Simulation summary

formula & space group & case & theory & result \\
\hline
AlGa$_{2}$P$_{3}$ & P3m1, No. 156 & ordered P3m1 structure with 17% unlike-atom pairs & DFT-PBEsol & crystallographic density D$_{x}$ 3.552 g/cm^3; average nearest-neighbor distance 2.356 Å; lattice constant a 3.840 Å; unit-cell parameter c 18.99 Å \\
GaN$_{4}$Sc$_{3}$ & P$\bar{6}$m2, No. 187 & - & DFT-PBEsol & crystallographic density D$_{x}$ 4.269 g/cm^3; average nearest-neighbor distance 2.097 Å; lattice constant a 3.632 Å; unit-cell parameter c 8.874 Å; average nearest-neighbor distance at the 4-coordinate Sc site 2.121 Å \\
AgSn & P63/mmc & - & DFT (r2SCAN) & crystallographic density D$_{x}$ 8.124 g/cm^3; average nearest-neighbor distance 2.836 Å; lattice constant a 4.383 Å; average nearest-neighbor distance at the 8-coordinate Ag site 2.862 Å \\
Al$_{2}$LaO$_{6}$Sb & R32, No. 155 & - & DFT-PBE & crystallographic density D$_{x}$ 6.217 g/cm^3; average nearest-neighbor distance 2.014 Å; lattice constant a 5.387 Å; unit-cell parameter c 13.09 Å; average nearest-neighbor distance at the 3-coordinate Sb site 2.334 Å \\
CoCuAl2 & P4/mmm & - & DFT-PBE & crystallographic density D$_{x}$ 5.878 g/cm^3; average nearest-neighbor distance 2.503 Å; lattice constant a 2.878 Å; unit-cell parameter c 6.018 Å; average nearest-neighbor distance at the 8-coordinate Cu site 2.590 Å \\
Ni$_{8}$Pd$_{3}$Pt & C2/m, No. 12 & - & DFT-PBEsol & crystallographic density D$_{x}$ 11.38 g/cm^3; average nearest-neighbor distance 2.532 Å; lattice constant a 8.816 Å; b-axis lattice constant 5.185 Å; unit-cell parameter c 6.284 Å; lattice parameter β (conventional cell) 91.38 deg \\
As$_{2}$Ga$_{3}$Sb & P2/m, No. 10 & - & DFT (r2SCAN) & crystallographic density D$_{x}$ 6.479 g/cm^3; average nearest-neighbor distance 2.686 Å; lattice constant a 6.686 Å; b-axis lattice constant 3.864 Å; unit-cell parameter c 9.541 Å; lattice parameter β (conventional cell) 90.16 deg \\
GeSi$_{7}$ & Cm, No. 8 & starting from the monoclinic Cm structure & DFT-PBEsol & crystallographic density D$_{x}$ 2.734 g/cm^3; average nearest-neighbor distance 2.358 Å; lattice constant a 12.82 Å; b-axis lattice constant 3.872 Å; unit-cell parameter c 6.692 Å; lattice parameter β (conventional cell) 100.1 deg \\